Calculated properties

With DFT (LDA), we obtain for hexagonal ordered TiTe0.25S0.75 (P-6m2, hexagonal) (sheared by +3% between the [1-100] and [11-20] axes) a theoretical band gap of 0.00 eV. With DFT-PBEsol, we obtain for rhombohedral sodium yttrium sulfide (R-3m, rhombohedral) a static dielectric constant κ of 13.2. Calculations on orthorhombic Pb2Mn2Si2O9 (C222_1, orthorhombic) with PBE+U yield a max. atomic spin moment m_s of 3.870 Bohr magnetons. With vdW-DF-C09, we obtain for tetragonal TaS4 (P4/mcc, tetragonal) a volume per atom of 18.2 A^3/atom.